DFT results

Task: estimate the GGA-PBEsol result for AsPSiZn (space group I2<sub>1</sub>2<sub>1</sub>2<sub>1</sub>).
Answer: atomic volume 19.9 Å3/atom

Task: estimate the DFT-LDA result for anti-K2NiF4-type Ca<sub>4</sub>OP<sub>2</sub>.
Answer: atomic volume 20.5 Å3/atom

Q: What does GGA-PBEsol give for Hf<sub>2</sub>N<sub>2</sub>TiV (space group Pm)?
A: The atomic volume is 13.0 Å3/atom.

Q: What does r²SCAN give for AlB<sub>3</sub>P<sub>4</sub> (space group Cm) (biaxially strained by +1.6% in the (010) plane)?
A: The atomic volume is 14.1 Å3/atom.